First-principles data

* BeCu2SnTe4 (beryllium copper tin telluride) [I-4]: MACE-MPA-0 (machine-learned potential) G_VRH 21.57 GPa, VRH Young's modulus 56.30 GPa, stiffness matrix element C11 65.64 GPa, stiffness matrix element C12 38.09 GPa, stiffness matrix element C13 39.27 GPa, stiffness matrix element C33 68.42 GPa